Computed values

HSE gives Hf2NiCu3Al2(11-20) in P3m1 (10.4 Å film) a computed E_g of 0.0 eV.
optPBE-vdW gives CuMn2InSe4 in I-42m a computed maximum bandgap in the neighbourhood of the Fermi energy of 0.877 eV and a computed ε(lowest unoccupied) − ε(highest occupied) of 0.877 eV.
HSE predicts that Ag3Al5 in P4mm has a DOS within ~0.4 eV of E_F of 0.264 states/eV per atom.
GGA-PBEsol predicts that Au6Ag2In in C2/m (remark: doubtful) has a DOS within ~0.2 eV of E_F of 0.250 states/eV per atom.
HSE gives a Ga_Pt center (next to 3 Pt and 3 Te) in mitrofanovite Pt3Te4 (1 in 12) a DOS within ~0.4 eV of E_F of 0.279 states/eV per atom.
EAM (force field) predicts that Ag7Cu3(110) in P4mm (6.0 Å film) has a surface energy γ of 1.1 J/m^2.
r²SCAN+D3(BJ) predicts that a P_S center (site 3 of 3) in Sn4S3Se3Te2 in Pm (1 in 6) has an energy of substitution of 1.4 eV.
HSE predicts that a Se_P center (4-fold site) in Na3Ca3AlP4 in P6_3mc (1 in 16) has a computed maximum bandgap in the neighbourhood of the Fermi energy of 1.796 eV and a computed ε(lowest unoccupied) − ε(highest occupied) of 0.000 eV.
HSE predicts that Au2Cu13(001) in P-1 (11.0 Å film) (remark: doubtful: it includes the strain energy of another functional's geometry) has a surface energy γ of 1.4 J/m^2.
PET-MAD-S 1.6 (machine-learned potential) predicts that RaWF6 in R-3m has a stiffness matrix element C11 of 74.26 GPa, a stiffness matrix element C12 of 42.06 GPa, a stiffness matrix element C13 of 37.82 GPa, a stiffness matrix element C33 of 77.51 GPa and a stiffness matrix element C44 of 1.63 GPa.
r²SCAN gives Ba2TeH2 in I4/mmm (remark: doubtful) a hole effective mass (harmonic mean over directions) of 0.843 m₀.
DFT-LDA predicts that InAl6N7 in Imm2 (remark: doubtful: it includes the strain energy of another functional's geometry) has an enthalpy of formation of -1.5 eV atom⁻¹.
GGA-PBEsol gives VCo2Ni(0001) in R-3m (6.0 Å film) (remark: doubtful) a magnetic moment of 0.3 μ_B/atom.
r²SCAN predicts that the (001) surface of scheelite-type CaMoO4 in I41/a (11.3 Å film) has an ionization energy of 7.7 eV.
GGA-PBEsol gives a neutral Pd vacancy (next to 1 Au, 8 Pd and 3 Pt) in PtPd6Au2 in C2/m (36-atom cell) a DOS within ~0.4 eV of E_F of 1.395 states/eV per atom.
SOGGA11 predicts that a N_O center (site 2 of 2) in TiSn2O6 in P4_2/mnm (1 in 24) has a total spin moment per cell of 0.999 μB and a highest spin magnetic moment among all atomic sites of 0.589 μB.
HISS predicts that a neutral C_N center (site 2 of 3) in Hf2Mo4CN5 in C2 (36-atom cell) has a DOS within ~0.4 eV of E_F of 0.263 states/eV per atom.
r²SCAN predicts that Cu2Al2SeTe3 in C2 has a length of lattice vector a of 13.12 Å, a cell length b of 5.931 Å, a c-axis lattice parameter of 5.934 Å and an angle between the a and c axes of the conventional cell of 116.4 degrees.
r²SCAN+SOC gives BaSbAs(11-20) in P3m1 (9.6 Å film) (remark: doubtful: it includes the strain energy of another functional's geometry) a surface energy γ of 0.3 J/m^2.
DFT-LDA gives a Sb_Pb center in Rb2CdPb in Cmcm (1 in 8) (remark: doubtful: it includes the strain energy of another functional's geometry) an energy of substitution of -0.8 eV.
GGA-PBEsol gives Ge substituting for Si in Ir2Ni4GaSi in P-4m2 (1 in 4) a length of lattice vector a of 3.747 Å, a c-axis lattice parameter of 6.811 Å, a ⟨d⟩ from the doped site to its 12 NNs of 2.562 Å and a lattice volume change on a per-atom basis of 0.571 %.
HSE predicts that Sb substituting for Ti (site 2 of 3) in Na2Ti6O13 in P-1 (1 in 12) has a computed maximum bandgap in the neighbourhood of the Fermi energy of 4.434 eV and a computed ε(lowest unoccupied) − ε(highest occupied) of 0.000 eV. Experiment gives undoped Na2Ti6O13 (C2/m) a band gap of 3.5 eV (powder).
PET-OMAD-S (machine-learned potential) predicts that InSnGaTe3 in Fmm2 has an atomic volume of 28 Å3/atom.
HSE gives Sn substituting for Sb in a sheet of SbSe2 (1 in 12) (remark: doubtful: the step to a band edge, which was taken from another method's bands, may not hold here) a computed ε(lowest unoccupied) − ε(highest occupied) of 0.000 eV.
GGA-PBEsol predicts that a Ni_Pd center (9-fold site) in CaPd4Ga6 in P-6m2 (1 in 12) has a DOS within ~0.4 eV of E_F of 0.357 states/eV per atom.
GGA-PBEsol predicts that Al substituting for Nb in δ′-NbN in P63/mmc (1 in 18) has a DOS within ~0.4 eV of E_F of 0.254 states/eV per atom.
r²SCAN gives the (010) surface of RaSrCdSb2 in Cmc21 (9.4 Å film) a surface energy γ of 0.5 J/m^2.
r²SCAN+rVV10 gives a Ba_Sr center in Sr2Pt3Sn in R-3m (1 in 8) (remark: doubtful: it includes the strain energy of another functional's geometry) an energy of substitution of 0.3 eV.
GGA-PBEsol predicts that the (110) surface of Hf4MnRh3 in P4/mmm (6.8 Å film) has an E_vac − E_F of 4.2 eV.
GGA-PBEsol predicts that Ta4Mo3(11-20) in R3m (6.8 Å film) has a DOS within ~0.2 eV of E_F of 1.038 states/eV per atom.
r²SCAN predicts that a neutral V_Ge center in Ca2AlGeP in P2_1/m (30-atom cell) has a mean outward displacement of first-shell atoms from the defect site of -0.115 Å and a max. displacement of host atoms of 0.321 Å.
DFT-LDA gives an ultrathin sheet of chloromagnesite (magnesium dichloride) (4 layers) a CBM effective mass of 0.35 m₀.